First-principles data

* cubic CdLi2Ge (space group Fm-3m): rVV10 density of states within about 0.2 eV of the Fermi energy 0.350 states/eV per atom, average Fermi velocity 8.586 10⁵ m/s, Hill-averaged shear modulus G_H 17.17 GPa, Hill-averaged Young's modulus 44.98 GPa, c11 46.05 GPa, c12 36.06 GPa
* orthorhombic ordered CrTeCl0.5I0.5 (space group Pmm2): r2SCAN+rVV10 density of states within about 0.2 eV of the Fermi energy 0.214 states/eV per atom, spin polarization P close to the Fermi level 68.94 %, maximum local spin moment 3.342 Bohr magnetons
* cubic La3MgO (space group Pm-3m), pressurized to 1 GPa: DFT-PBEsol density of states within about 0.2 eV of the Fermi energy 0.758 states/eV per atom
* tetragonal MoV7 (space group I4/mmm): vdW-DF-C09 density of states within about 0.2 eV of the Fermi energy 1.553 states/eV per atom
* AlTaSe4 (space group P2/m): v2-sregTM density of states within about 0.2 eV of the Fermi energy 0.169 states/eV per atom
* trigonal Sn2CuPd2Au (space group P3m1), +0.5% uniaxial strain parallel to [1-100]: hybrid DFT (HSE06) density of states within about 0.2 eV of the Fermi energy 0.256 states/eV per atom, energy difference ΔE with respect to the unstrained lattice 0.001 meV atom⁻¹, axial stress under uniaxial loading (tensile positive) -0.097 GPa
* CrB-type ZrSi, -2% uniaxial strain parallel to [001]: r2SCAN+D3(BJ) density of states within about 0.2 eV of the Fermi energy 0.244 states/eV per atom, average Fermi velocity 5.333 10⁵ m/s, energy difference ΔE with respect to the unstrained lattice 4.627 meV atom⁻¹, axial stress under uniaxial loading (tensile positive) -4.349 GPa
* monoclinic VMo2Se6 (space group C2/m): rev-vdW-DF2 density of states within about 0.2 eV of the Fermi energy 0.413 states/eV per atom, spin polarization P close to the Fermi level 40.63 %, maximum local spin moment 0.389 Bohr magnetons
* Ni3Au4 (space group I4/mmm), +2.4% uniaxial strain along [100]: OFR2 density of states within about 0.2 eV of the Fermi energy 0.851 states/eV per atom, spin polarization P close to the Fermi level -34.03 %, maximum local spin moment 0.521 Bohr magnetons
* Mn2CoZnC (space group P4/mmm): vdW-DF2 density of states within about 0.2 eV of the Fermi energy 0.867 states/eV per atom, spin polarization P close to the Fermi level -70.11 %, maximum local spin moment 2.306 Bohr magnetons
* Ag3Sb2 (space group Ibam): BEEF-vdW density of states within about 0.2 eV of the Fermi energy 0.427 states/eV per atom
* monoclinic NiTa3W2 (space group Cm), fixed W2Mo3Ni cell: hybrid DFT (HSE06) density of states within about 0.2 eV of the Fermi energy 0.615 states/eV per atom
* rhombohedral W5Mo2 (space group R-3m), fixed Ta2W5 cell: OFR2 density of states within about 0.2 eV of the Fermi energy 0.490 states/eV per atom
* orthorhombic CuCd7 (space group Fmmm): HSE12s (remark: doubtful: it relaxed to a cell whose proportions differ from the given one's by over 8%) density of states within about 0.2 eV of the Fermi energy 0.305 states/eV per atom
* monoclinic MoWTaS6 (space group Cm), -1% equibiaxial strain in (001): DFT (LDA) density of states within about 0.2 eV of the Fermi energy 0.310 states/eV per atom
* tetragonal Ag2Ta3 (space group I4/mmm), fixed Ta3Cu2 cell: DFT (r2SCAN) density of states within about 0.2 eV of the Fermi energy 0.511 states/eV per atom
* orthorhombic Al6W2Ti (space group C222), pressurized to 6 GPa: DFT-PBEsol density of states within about 0.2 eV of the Fermi energy 0.778 states/eV per atom
* Mn4Fe (space group I4/m): BLYP density of states within about 0.2 eV of the Fermi energy 1.550 states/eV per atom, spin polarization P close to the Fermi level 42.65 %, maximum local spin moment 2.027 Bohr magnetons
* tetragonal NiCu5Cr2 (space group I4/mmm), fixed Cr2Co5Ni cell: hybrid DFT (HSE06) density of states within about 0.2 eV of the Fermi energy 0.180 states/eV per atom, spin polarization P close to the Fermi level 50.12 %, maximum local spin moment 3.627 Bohr magnetons
* tetragonal Mg4Au3 (space group I4/mmm), +3.6% equibiaxial strain in (110): PBEsol+SOC density of states within about 0.2 eV of the Fermi energy 0.331 states/eV per atom
* tetragonal RuTa, -0.75% uniaxial strain parallel to [001]: WC density of states within about 0.2 eV of the Fermi energy 1.014 states/eV per atom, average Fermi velocity 4.736 10⁵ m/s
* orthorhombic ScGe2 (space group Cmcm), strained +1.12% in shear between [100] and [001]: DFT (r2SCAN) density of states within about 0.2 eV of the Fermi energy 0.377 states/eV per atom, energy difference ΔE with respect to the unstrained lattice 0.623 meV atom⁻¹, shear component of the stress tensor 0.965 GPa
* ZrNbSe4 (space group P2/m), +3% uniaxial strain along [001]: revTPSS density of states within about 0.2 eV of the Fermi energy 0.464 states/eV per atom
* tetragonal Au8Mg (space group I4/mmm): vdW-DF-cx density of states within about 0.2 eV of the Fermi energy 0.312 states/eV per atom